Simulation summary

Formula & Symmetry & Functional & Remark & Result \\
\hline
YMoN₃ & Cmcm, orthorhombic & r²SCAN & doubtful & mh* (harmonic average over directions) 0.757 mₑ \\
Sc₃Co₆AlIn₂ & C2/m, monoclinic & PET-OMat-S (machine-learned potential) & without LO-TO splitting & highest optical phonon frequency at Γ 308 cm⁻¹ \\
TiTa₃Nb₄ & P4/mmm, tetragonal & HSE & - & calculated bandgap 0.00 eV \\
In₈P₅Sb₃ & Pm, monoclinic & r²SCAN & - & mean bond length between the In site and its 4 nearest neighbours 2.667 Å \\